First-principles data

According to harmonic transition-state theory on r²SCAN+rVV10//rev-vdW-DF2, CH<sub>3</sub>O* → CH<sub>3</sub>* + O* on Ru(10-15) (remark: the same calculation in rev-vdW-DF2 missed its lab check on barriers) has a base-10 logarithm of the forward reaction rate constant in s⁻¹ at 200 °C of -2.0, a base-10 logarithm of the forward reaction rate constant in s⁻¹ at 300 °C of 0.6, a base-10 logarithm of the forward reaction rate constant in s⁻¹ at 400 °C of 2.5 and a log₁₀(k_−1/s⁻¹), reverse step, per site with θ = 1 for each reacting adsorbate, T = 300 °C of -9.2.
According to harmonic transition-state theory on rev-vdW-DF2, the surface reaction CHNH_ads → CH_ads + NH_ads on NbSi<sub>2</sub>(10-12), Si termination (remark: this method missed its lab check on barriers) has a base-10 logarithm of the forward reaction rate constant in s⁻¹ at 200 °C of 7.2, a base-10 logarithm of the forward reaction rate constant in s⁻¹ at 300 °C of 8.3 and a base-10 logarithm of the forward reaction rate constant in s⁻¹ at 400 °C of 9.1.